DFT results

Formula & Symmetry & Functional & Average volume per atom [Å3/atom] \\
\hline
tetragonal CoSb$_2$Ti$_4$ & I4/mcm, No. 140 & PBE & 18.5 \\
rhombohedral AlN$_2$Y & R$\bar{3}$m, No. 166 & WC & 11.3 \\